Computed values

According to HSE06, In replacing Ga paired with H in an interstitial position (In_Ga–H_i) in monoclinic gallium oxide has a net spin moment (charge +1) of 0 μB. According to HSE06, C replacing O paired with Li in an interstitial position (C_O–Li_i) in monoclinic hafnium oxide has a net spin moment (charge +1) of 0 μB, a net spin moment (charge 0) of 1 μB and a net spin moment (charge -1) of 0 μB. At the HSE06 level, H in an interstitial position paired with a native N interstitial (H_i–N_i) in aluminum nitride shows a net spin moment (charge +2) of 0 μB, a net spin moment (charge +1) of 1 μB, a net spin moment (charge 0) of 0 μB and a net spin moment (charge -2) of 0 μB. According to HSE06, Mg replacing Si paired with H in an interstitial position (Mg_Si–H_i) in 4H-silicon carbide has a net spin moment (charge +1) of 2 μB, a net spin moment (charge 0) of 1 μB and a net spin moment (charge -1) of 0 μB. At the HSE06 level, C on Al's site next to a vacancy of O in alpha-Al2O3 in R-3c (remark: C_Al–v_O(-4) can rearrange into a lower defect; C_Al–v_O(-4) may not be converged; C_Al–v_O can rearrange into a lower defect; the host may rearrange around C_Al–v_O(-4)) shows a net spin moment (charge -4) of 1 μB. According to HSE06, F replacing O paired with an O vacancy defect (F_O–Vac_O) in alpha-quartz germanium dioxide in P3_121, No. 152 (remark: F_O–v_O(+3) may not be converged) has a net spin moment (charge +3) of 0 μB. According to HSE06, F replacing Te paired with a Cd vacancy defect (F_Te–Vac_Cd) in cadmium telluride has a net spin moment (charge +1) of 0 μB and a net spin moment (charge -1) of 0 μB. According to HSE06, Mg on Ga's site next to Si on Ga's site in wurtzite GaN in P63mc has a net spin moment (charge 0) of 0 μB.